When Al2NP [P-6m2] is calculated with LDA, the average volume per atom is 19.1 Å³ per atom.
When In3GaSb4 [Pm] is calculated with PBE, the density ρ is 5.371 g/cm^3, the avg. NN distance rNN is 2.786 angstrom, the lattice constant a is 7.581 angstrom, the b-axis lattice constant is 4.605 angstrom, the unit-cell edge length c is 7.980 angstrom and the conventional unit-cell parameter β is 90.00 deg.
When TiVSi4 [#38] is calculated with TPSS (remark: doubtful: it includes the strain energy of another functional's geometry), the formation energy from the elements is -0.48 eV atom⁻¹.
When Ge2Y2Te5 [#164] (-0.5% strain applied along the [1-100] axis) is calculated with LDA, the computed band gap Eg is 0.87 eV.